According to PET-OMAD-S (machine-learned potential), a Te_{P} center (next to 4 In) in ordered In0.5Ga0.5P in P-4m2 (1 in 12) has a substitutional energy of 0.4 eV.
At the DFT (LDA) level, a Ga_{B} center in BCuHg2Se4 in I-4 (1 in 5) (remark: doubtful: it includes the strain energy of another functional's geometry) shows a substitutional energy of -1.2 eV.